r2SCAN+U and HSE06 gives rhombohedral BaBi3Fe3TiO12 [R3] a strongest infrared line of 247 cm-1, a strongest infrared line's intensity of 4041 km/mol, a total infrared intensity of 25013 km/mol and a highest polar longitudinal frequency of 772 cm-1.
r2SCAN and PBEsol+U gives monoclinic Ag2Cr2AsS6 [C2/m] a strongest infrared line of 248 cm-1, a strongest infrared line's intensity of 587 km/mol, a total infrared intensity of 3131 km/mol and a highest polar longitudinal frequency of 396 cm-1.
r²SCAN predicts that monoclinic B3AsO6 [C2] has a strongest infrared line of 1396 cm-1, a strongest infrared line's intensity of 2694 km/mol, a total infrared intensity of 10797 km/mol and a highest polar longitudinal frequency of 1542 cm-1.
r²SCAN predicts that Ba2InF7 [P21/c] has a strongest infrared line of 238 cm-1, a strongest infrared line's intensity of 367 km/mol, a total infrared intensity of 2219 km/mol and a highest polar longitudinal frequency of 457 cm-1.
r2SCAN and HSE06 gives trigonal NaSr3Gd(PO4)3F [P-3] a strongest infrared line of 1037 cm-1, a strongest infrared line's intensity of 2525 km/mol, a total infrared intensity of 11868 km/mol and a highest polar longitudinal frequency of 1136 cm-1.
r2SCAN+U and HSE06 predicts that tetragonal InSnMoO6 [P42nm] has a strongest infrared line of 385 cm-1, a strongest infrared line's intensity of 3377 km/mol, a total infrared intensity of 11411 km/mol and a highest polar longitudinal frequency of 770 cm-1.
r²SCAN predicts that trigonal zinc monosulfide [P3m1] has a strongest infrared line of 273 cm-1, a strongest infrared line's intensity of 337 km/mol, a total infrared intensity of 536 km/mol and a highest polar longitudinal frequency of 343 cm-1. In the lab, ZnS (sphalerite, F-43m) shows a zone-centre LO phonon of 350 cm⁻¹ (298 K, natural grains in sulfide ore, Raman).
r2SCAN+rVV10 and r2SCAN predicts that orthorhombic Ba3Sn2O7 [Cmmm] has a strongest infrared line of 232 cm-1, a strongest infrared line's intensity of 1298 km/mol, a total infrared intensity of 8819 km/mol and a highest polar longitudinal frequency of 768 cm-1.
r2SCAN+rVV10 and HSE06 gives monoclinic MnN2O2 [P21/m] a strongest infrared line of 423 cm-1, a strongest infrared line's intensity of 1655 km/mol, a total infrared intensity of 3331 km/mol and a highest polar longitudinal frequency of 2417 cm-1.
r2SCAN+U and HSE06 gives WOF3 [P212121] a strongest infrared line of 746 cm-1, a strongest infrared line's intensity of 634 km/mol, a total infrared intensity of 2876 km/mol and a highest polar longitudinal frequency of 927 cm-1.
r2SCAN+U and HSE06 gives tetragonal ZnFe2F6 [P42/mnm] a strongest infrared line of 410 cm-1, a strongest infrared line's intensity of 804 km/mol, a total infrared intensity of 2118 km/mol and a highest polar longitudinal frequency of 533 cm-1.
r2SCAN+rVV10 and r2SCAN gives cubic antiperovskite potassium auride oxide a strongest infrared line of 264 cm-1, a strongest infrared line's intensity of 932 km/mol, a total infrared intensity of 1463 km/mol and a highest polar longitudinal frequency of 317 cm-1.
r²SCAN predicts that orthorhombic Sb5O6(PO4) [P212121] has a strongest infrared line of 957 cm-1, a strongest infrared line's intensity of 1128 km/mol, a total infrared intensity of 15869 km/mol and a highest polar longitudinal frequency of 1068 cm-1.
r²SCAN gives Zn4Se3S [P-43m] a strongest infrared line of 210 cm-1, a strongest infrared line's intensity of 663 km/mol, a total infrared intensity of 1635 km/mol and a highest polar longitudinal frequency of 305 cm-1.
r2SCAN and HSE06 predicts that tetragonal Ag2MnSnS4 [I-4] has a strongest infrared line of 274 cm-1, a strongest infrared line's intensity of 546 km/mol, a total infrared intensity of 1908 km/mol and a highest polar longitudinal frequency of 366 cm-1.
r²SCAN predicts that stillwellite-type BaBAsO5 has a strongest infrared line of 940 cm-1, a strongest infrared line's intensity of 909 km/mol, a total infrared intensity of 5730 km/mol and a highest polar longitudinal frequency of 1120 cm-1.
r²SCAN gives rhombohedral LaAl(BO3)2 [R-3] a strongest infrared line of 1261 cm-1, a strongest infrared line's intensity of 4692 km/mol, a total infrared intensity of 8855 km/mol and a highest polar longitudinal frequency of 1401 cm-1.
r2SCAN+rVV10 and r2SCAN gives tetragonal Sr2Ca2Bi2Se [I4/mmm] a strongest infrared line of 352 cm-1, a strongest infrared line's intensity of 383 km/mol, a total infrared intensity of 1906 km/mol and a highest polar longitudinal frequency of 358 cm-1.
r2SCAN+U+rVV10 and HSE06 predicts that FeCl2·2H2O [C2/m] has a strongest infrared line of 3554 cm-1, a strongest infrared line's intensity of 3489 km/mol, a total infrared intensity of 7534 km/mol and a highest polar longitudinal frequency of 3629 cm-1.
r²SCAN predicts that triclinic Er2Zn(SO4)2(TeO3)2 [P-1] has a strongest infrared line of 1164 cm-1, a strongest infrared line's intensity of 2305 km/mol, a total infrared intensity of 14197 km/mol and a highest polar longitudinal frequency of 1229 cm-1.
r2SCAN+rVV10 and r2SCAN gives hexagonal SrAs [P-62m] a strongest infrared line of 127 cm-1, a strongest infrared line's intensity of 107 km/mol, a total infrared intensity of 310 km/mol and a highest polar longitudinal frequency of 200 cm-1.
r2SCAN+rVV10 and r2SCAN gives Ba2TmInSe5 [Cmc21] a strongest infrared line of 143 cm-1, a strongest infrared line's intensity of 249 km/mol, a total infrared intensity of 1771 km/mol and a highest polar longitudinal frequency of 252 cm-1.
r2SCAN+rVV10 and HSE06 gives monoclinic C6H8CoO4 [C2/c] a strongest infrared line of 1541 cm-1, a strongest infrared line's intensity of 1570 km/mol, a total infrared intensity of 4576 km/mol and a highest polar longitudinal frequency of 3107 cm-1.
r²SCAN predicts that rhombohedral La3BiO6 [R-3] has a strongest infrared line of 208 cm-1, a strongest infrared line's intensity of 2699 km/mol, a total infrared intensity of 10336 km/mol and a highest polar longitudinal frequency of 533 cm-1.